A Ga atom (with a share of the trapped electrons; neighbours O at 1.89, 1.94 and 2.01 Å; nearest metal Zn at 2.47 Å; 1.8 Å from the defect) at an O vacancy holding one H (charge -1; as H on metal; the missing O was bonded to 1 In, 1 Ga and 1 Zn; nearest metals Zn at 1.5 Å, Ga at 1.8 Å, In at 2.0 Å, Ga at 2.7 Å and Zn at 3.5 Å) in amorphous 2:1:1 indium-gallium-zinc oxide was studied in r²SCAN (remark: not checked against measurements; a learned potential made the glass; the structure isn't a minimum in HSE06; it may ionize in a larger cell; metals trap two of the electrons, and in HSE06 such forms are almost never as stable as charge +1; without the cell's charged background, about 0.2 eV higher per unit of positive charge; with the core hole its sign may differ), where its initial-state Ga 1s core-level binding energy shift relative to the Ga average in the defect-free film equals 0.34 eV and its initial-state contribution to the Ga 1s binding energy shift, referenced to the same atom with no defect present equals 0.17 eV.